Simulation summary

With HSE, we obtain for SnTi2PbO6 (P4mm, tetragonal) a computed electronic band gap of 1.9 eV. With r²SCAN+rVV10, we obtain for AlPtSrBa (P3m1, trigonal) a computed electronic band gap of 0.0 eV.